{"formula": "beta-Mg₃As₂", "sg": "P3̄m1, no. 164", "case": "+2% (101̄0) biaxial strain", "xc": "revTPSS", "remark": "doubtful", "electron effective mass m* [m_0]": 0.25}
{"formula": "Ge₂HfTiO₆", "sg": "Amm2, no. 38", "xc": "PW91", "remark": "doubtful", "electron effective mass m* [m_0]": 2.19}
{"formula": "Sr₂TiSnO₆", "sg": "I4/m, no. 87", "xc": "WC", "electron effective mass m* [m_0]": 0.63}
{"formula": "ZrSn₃Se₈", "sg": "P3̄m1, no. 164", "case": "(0001) in-plane biaxial strain of +1.5%, no out-of-plane cell relaxation", "xc": "rVV10", "remark": "doubtful: the gap is so narrow that the bands may be inverted", "electron effective mass m* [m_0]": 0.38}
{"formula": "K₂TaNbO₆", "sg": "P4mm, no. 99", "case": "-2% (001) biaxial strain", "xc": "r²SCAN", "remark": "doubtful", "electron effective mass m* [m_0]": 0.44}
{"formula": "SiGe", "sg": "Cm, no. 8", "case": "[010] axis strained uniaxially by +2.4%", "xc": "LDA", "electron effective mass m* [m_0]": 0.28}
{"formula": "rutile-type CaBr₂", "sg": "P4₂/mnm, no. 136", "case": "under 3 GPa", "xc": "GLLB-SC", "electron effective mass m* [m_0]": 0.69}
{"formula": "ferroelectric orthorhombic HfO₂", "case": "+2% (001) biaxial strain", "xc": "PBEsol", "electron effective mass m* [m_0]": 1.82}